Calculated properties

compound, space group, system, method, remark, result
ZrO2, Pca21, Y on Zr's site, r2SCAN with HSE06 band edges + a polaron self-interaction correction, the carriers may be the host's own; a charge may not be stable; less sure for a partly filled d or f shell; the host's gap may be too narrow; the carriers probably lie mostly on the host's atoms; this method missed its lab check, donor level (+/0) above Ev 0.67 eV; donor level (+/0) below Ec 4.83 eV
H2 adsorbed on Cl-terminated Si(100)-(2×1) with one Cl per dimer atom, -, "undissociated, 0.85 molecules/nm²", r2SCAN+rVV10, -, sum of the net atomic Bader charges over the adsorbate 0.00 e; shift in the local vacuum level above the surface upon adsorption -0.01 eV
isolated neutral Pd–Te atom pair, -, "lowest potential curve found, separated-atom asymptote set to zero", scalar-relativistic PBE0, not checked against measurements, V(r = 0.8 Å) 662.2 eV; V(r = 0.9 Å) 416.7 eV; V(r = 1 Å) 268.4 eV; V(r = 1.1 Å) 173.1 eV; V(r = 1.2 Å) 110.4 eV; V(r = 1.3 Å) 70.08 eV
"Ti-site co-substituted BaTiO3 perovskite (1 Sc + 1 Ta, 8-f.u. cell)", -, "lowest-energy configuration found, zero stress, space group Cm, pseudocubic axes with a ≤ b ≤ c", DFT (LDA), "the same calculation in r2SCAN+rVV10 missed its lab check; the cell is polar, so this may be a frozen ferroelectric's response", soft-mode frequency along the a axis 134 cm⁻¹; soft-mode frequency along the b axis 134 cm⁻¹; soft phonon frequency for polarization along c 170 cm⁻¹; soft-mode share of the a-axis lattice permittivity 0.27; Δε_soft/ε_ion along b 0.27; c-axis soft-mode contribution normalized to the c-axis ionic dielectric constant 0.18
"methylated amorphous SiO2 (a model of SiOCH), with 2.8 Si-CH3 and 1.4 OH per nm²", -, "bis(ethylcyclopentadienyl)ruthenium adsorbed on a full inhibitor layer of (dimethylamino)dimethyl(octyl)silane (bound by SiMe2(nOct)(NMe2) + H* → SiC10H23* + C2H7N; 0.7 per nm²), 1.45 nm² cell, gas at 10 Pa", transition-state theory on rev-vdW-DF2//r2SCAN+rVV10, not checked against measurements; one patch of a glass that a learned potential made; the slab may have a lower form; with estimated vibrations, "common logarithm of the fraction of sites occupied by the intact molecule at equilibrium at 250 °C, disregarding reactions -9.2"
"threefold-coordinated Ga with a dangling bond, bonded to two As and one O, near the interface of Al2O3 on the Ga-terminated GaAs(001) surface", -, "0.8 Å into the GaAs from interface 1, the upper cation-terminated (001) face of GaAs against Al2O3, total charge +1, reaction: Ga-H + H in a bond of the channel → bare Ga + H2", HISS, one path at one site in one model; the bonds that change differ from those named; not checked against measurements, reverse activation energy 1.26 eV
anatase-structured TiO2, -, "SG I41/amd, σij = 0", HSE06 on r2SCAN+rVV10 geometries, not checked against measurements, calculated VBM–CBM gap 3.69 eV
a regular O atom near the interface of amorphous Al2O3 on amorphous InGa3Zn2O8, -, "5.1 Å into the amorphous Al2O3 from interface 2, total charge +1, reaction: O-H → H on another O, sought towards the channel's middle", DFT-HSE06, one path at one site in one model; not checked against measurements, Ea (forward) 0.51 eV; reverse activation energy 1.79 eV; ΔE = E_final − E_initial -1.28 eV
amorphous InGaZnO4 (cooled at 3 K/ps), -, "O atom (bonded to 3 In and 1 Ga; 3.98 Å from the defect) at an O vacancy (charge +2; the missing O was bonded to 3 In; nearest metals In at 1.9 Å, In at 2.3 Å, In at 2.3 Å, Ga at 3.0 Å and Ga at 3.5 Å)", HSE06 on r2SCAN geometries, "such values missed their lab check; a learned potential made the glass; the sign means little, as η is near 1", electric quadrupole coupling constant C_Q of the O-17 nucleus 1.93 MHz
perovskite-type LaGaO3, -, "stress-free Pnma structure, pseudocubic axes a ≤ b ≤ c, single domain, 0 K, constant strain", DFT (LDA), -, static relative permittivity εr (lowest principal value) 24.1; intermediate principal static relative permittivity 24.5; highest principal value of the static permittivity tensor 29.2
amorphous In-Zn oxide (In:Zn = 1:2), -, O atom (of those within 4 Å) whose 1s level changes most at an O vacancy holding one H (charge -1; with two electrons trapped on metals), HSE06 ΔSCF on r2SCAN geometries, not checked against measurements; a learned potential made the glass; most sites may ionize in a larger cell; most sites are probably less stable than at charge +1, dispersion (1 s.d.) of oxygen 1s core-level shifts among 4 sites 0.70 eV
gas-phase dissociation Ge(NMe2)⁺ → Ge⁺ + NMe2, -, -, ωB97M-V//ωB97X-D3(BJ), not checked against measurements, energy of dissociation at 0 K 4.39 eV
second intermediate in the aqueous cleavage of the Si-O bond of Si(NH2)2(OH)-OSiH3 (a cluster model of silicon oxynitride) by HF, -, "3 further explicit waters, etchant at 1 mol/L, associative path; at this point: adduct", ωB97M-V/SMD//B3LYP-D4, -, Wiberg bond order between the central Si and the leaving O 0.66; IAO atomic charge at the Si centre 1.82 e; IAO partial charge of the leaving oxygen atom -1.03 e
α-aluminum(III) oxide, "R-3c, rhombohedral", "Br substitutional on O, net magnetization 0 μB (q = +5), 1 μB (q = +4)", DD-r2SCAN, it has rearranged away from the named sites; one charge is never the lowest (negative U); an unsure charge correction; such values missed their lab check, PL band width W(0 K) for electron capture by the +5 state 0.72 eV
monoclinic hafnium zirconate, "P21, monoclinic", "F at an interstitial site, ordered phase of the alloy", DD-RSH-CAM, a lower state may be missing; this method missed its lab check, lowest stable charge state q -1 e
post-reaction complex of the ligand exchange GeH4 + AlCl3 → GeH3Cl + AlHCl2 in the gas phase, -, singlet spin state, ωB97M-V//ωB97X-D3(BJ), not checked against measurements, "enthalpy minus the summed enthalpies of the isolated reactants, all at 298 K 23.8 kJ/mol"